Computed values

1. P21/c MoO2(010) on R-3c Al2O3(0001): r²SCAN+rVV10 (remark: this method failed a lab check: work of separation) W_sep 0.683 J/m²